DFT results

Cr2VO5 in I41/amd, no. 141, 600 K; r2SCAN+U; median group velocity of heat-carrying phonons along the direction of lowest thermal conductivity 2.8 km s⁻¹; median lifetime of heat-carrying phonons along the direction of lowest thermal conductivity 5.5 ps
Ta2O5 in C2/m, at 300 K; r2SCAN meta-GGA; median group velocity of heat-carrying phonons along the direction of lowest thermal conductivity 2.9 km s⁻¹; median lifetime of heat-carrying phonons along the direction of lowest thermal conductivity 5.4 ps
ErCl3 in C2/m, no. 12, 300 K; r2SCAN+rVV10; median group velocity vg of the heat carriers in the direction of maximum thermal conductivity 1.3 km s⁻¹; median τph (heat carriers, highest-κ direction) 8.0 ps
Sn2TeAt2 in R-3m, no. 166, 300 K; r2SCAN+rVV10; median group velocity vg of the heat carriers in the direction of maximum thermal conductivity 0.98 km s⁻¹; median τph (heat carriers, highest-κ direction) 13 ps
SnO in Pmn21, no. 31, 600 K; r2SCAN+rVV10; median group velocity vg of the heat carriers in the direction of maximum thermal conductivity 2.3 km s⁻¹; median τph (heat carriers, highest-κ direction) 18 ps
ordered W0.5Mo0.5Te2 in P-6m2, no. 187, 300 K; r2SCAN+rVV10; median group velocity vg of the heat carriers in the direction of maximum thermal conductivity 1.8 km s⁻¹; median τph (heat carriers, highest-κ direction) 42 ps
Pr4O4Se3 in Amm2, no. 38, 300 K; r2SCAN meta-GGA; median group velocity vg of the heat carriers in the direction of maximum thermal conductivity 1.6 km s⁻¹; median τph (heat carriers, highest-κ direction) 8.6 ps
NaBeSb in P63/mmc, no. 194, 300 K; r2SCAN meta-GGA; median group velocity of heat-carrying phonons along the direction of lowest thermal conductivity 1.7 km s⁻¹; median lifetime of heat-carrying phonons along the direction of lowest thermal conductivity 11 ps
LaZnSbO in P4/nmm, no. 129, 600 K; r2SCAN meta-GGA; median group velocity of heat-carrying phonons along the direction of lowest thermal conductivity 1.3 km s⁻¹; median lifetime of heat-carrying phonons along the direction of lowest thermal conductivity 7.7 ps
LaYS3 in Pnma, no. 62, 600 K; r2SCAN meta-GGA; median group velocity of heat-carrying phonons along the direction of lowest thermal conductivity 2.1 km s⁻¹; median lifetime of heat-carrying phonons along the direction of lowest thermal conductivity 4.6 ps
CrGeSe3 in R-3, no. 148, 600 K; r2SCAN+rVV10; median group velocity of heat-carrying phonons along the direction of lowest thermal conductivity 1.4 km s⁻¹; median lifetime of heat-carrying phonons along the direction of lowest thermal conductivity 37 ps
NaSnN in P63mc, no. 186, 600 K; r2SCAN+rVV10; median group velocity of heat-carrying phonons along the direction of lowest thermal conductivity 2.5 km s⁻¹; median lifetime of heat-carrying phonons along the direction of lowest thermal conductivity 13 ps
MnPtTeO6 in P-31c, at 600 K; r2SCAN+U; median group velocity vg of the heat carriers in the direction of maximum thermal conductivity 2.4 km s⁻¹; median τph (heat carriers, highest-κ direction) 7.2 ps
RbCaAs in P4/nmm, no. 129, 600 K; r2SCAN+rVV10; median group velocity of heat-carrying phonons along the direction of lowest thermal conductivity 1.4 km s⁻¹; median lifetime of heat-carrying phonons along the direction of lowest thermal conductivity 4.9 ps
CsIn7S9 in Pmmn, no. 59, 300 K; r2SCAN+rVV10; median group velocity vg of the heat carriers in the direction of maximum thermal conductivity 1.2 km s⁻¹; median τph (heat carriers, highest-κ direction) 6.3 ps
ZrGeTeSe3 in Cmc21, at 300 K; r2SCAN+rVV10; median group velocity of heat-carrying phonons along the direction of lowest thermal conductivity 1.3 km s⁻¹; median lifetime of heat-carrying phonons along the direction of lowest thermal conductivity 71 ps
Ti5Al2C3 MAX phase, 300 K; r2SCAN meta-GGA; median group velocity of heat-carrying phonons along the direction of lowest thermal conductivity 2.4 km s⁻¹; median lifetime of heat-carrying phonons along the direction of lowest thermal conductivity 14 ps
KGa(SeO3)2 in Pnma, at 600 K; r2SCAN meta-GGA; median group velocity of heat-carrying phonons along the direction of lowest thermal conductivity 1.6 km s⁻¹; median lifetime of heat-carrying phonons along the direction of lowest thermal conductivity 3.7 ps
SrMnRhO6 in P312, no. 149, 300 K; r2SCAN meta-GGA; median group velocity of heat-carrying phonons along the direction of lowest thermal conductivity 1.9 km s⁻¹; median lifetime of heat-carrying phonons along the direction of lowest thermal conductivity 9.7 ps
orthorhombic Bi2SiO5 in Cmc21, no. 36, 300 K; r2SCAN meta-GGA; median group velocity vg of the heat carriers in the direction of maximum thermal conductivity 2.6 km s⁻¹; median τph (heat carriers, highest-κ direction) 0.88 ps
MgGa2Se4 in R-3m, at 600 K; r2SCAN+rVV10; median group velocity vg of the heat carriers in the direction of maximum thermal conductivity 1.7 km s⁻¹; median τph (heat carriers, highest-κ direction) 7.2 ps
NiTeO4 in Imma, no. 74, 600 K; r2SCAN+U; median group velocity of heat-carrying phonons along the direction of lowest thermal conductivity 2.2 km s⁻¹; median lifetime of heat-carrying phonons along the direction of lowest thermal conductivity 7.0 ps
KSrNb2O6F in Immm, no. 71, 300 K; r2SCAN meta-GGA; median group velocity vg of the heat carriers in the direction of maximum thermal conductivity 2.7 km s⁻¹; median τph (heat carriers, highest-κ direction) 1.5 ps
P2Se in P21/m, no. 11, 600 K; r2SCAN+rVV10; median group velocity of heat-carrying phonons along the direction of lowest thermal conductivity 1.3 km s⁻¹; median lifetime of heat-carrying phonons along the direction of lowest thermal conductivity 27 ps